Simulation summary

Hg2AsCl2 [C2/m] by r²SCAN+rVV10 shifted to the HSE06 gap => theoretical absorption onset relative to the band gap 0.42 eV, threshold energy for direct absorption of 10 per micrometer 3.10 eV, α at 589 nm (direct transitions only) 0.00 per μm, limiting efficiency of a 0.5-micrometre-thick solar cell based on the direct absorption spectrum 7.6 %
Na3Ag2HP4O14 [P-1] by r²SCAN => occupation n_4d per Ag atom 9.4, occupied Ag 4d band center relative to the valence band maximum -2.75 eV, occupation n_1s per H atom 0.4, occupied H 1s band center relative to the valence band maximum -8.02 eV, occupation n_3p per P atom 1.1, occupied P 3p band center relative to the valence band maximum -5.63 eV
Sr3MnN3 [P6_3/m] by r²SCAN => unsigned quadrupole coupling constant (QCC) of Mn 13.1 MHz, highest ν_NQR(Mn) 3.94 MHz, main component V_zz of the EFG tensor at N 0.90 ×10²¹ V/m², electric field gradient asymmetry η at the nitrogen nucleus 0.88, unsigned quadrupole coupling constant (QCC) of N 0.445 MHz, highest ν_NQR(N) 0.432 MHz
Ba2Co2F11 [P3_2] by HSE => theoretical band gap 4.00 eV